Simulation summary

## Ti₃SiC₂ (P6₃/mmc), Zr_Si defect
r2SCAN results
QTAIM atomic charge q(Zr): 0.39 e
magnetic moment on the Zr atom: 0 Bohr magnetons
V_rel: 7.0 Å³
shortest Zr-Ti interatomic distance: 2.77 angstrom
shortest Zr-Si interatomic distance: 2.98 angstrom

## ordered Hf₀.₅Zr₀.₅O₂ (Pc), (Y_Hf + N_O) complex, 0 charge state, polar o-phase, Hf and Zr ordered on alternate (001) planes, O site with O–Zr = 2.04–2.16 Å (×2) and O–Hf = 2.13 Å (×1)
r2SCAN results
Zr Bader charge (one atom, 2.8 Å from the defect center): 2.62 e
Hf Bader charge (one atom, 3.1 Å from the defect center): 2.64 e
O Bader charge (one atom, 3.1 Å from the defect center): -1.36 e
O Bader charge (one atom, 3.3 Å from the defect center): -1.32 e
O Bader charge (one atom, 3.5 Å from the defect center): -1.34 e
O Bader charge (one atom, 3.8 Å from the defect center): -1.32 e